{"compound": "c-boron nitride", "system": "vanadium replacing B, charge +1, spin 1/2, about D2d symmetry, nucleus: B with 4 N at 1.53 to 1.57 Å, 2.63 Å from the atom with the most spin, mean of 8 alike", "method": "PBEsol on HSE06 geometries", "remark": "not a gapped ground state in this method", "isotropic ¹¹B hyperfine coupling constant [MHz]": 11.4, "¹¹B anisotropic hyperfine constant b (A∥ = a + 2b) [MHz]": 1.63, "¹¹B quadrupolar coupling constant C_Q [MHz]": -0.42, "spin-up minus spin-down electron count in the atom's Voronoi cell [electrons]": 0.008}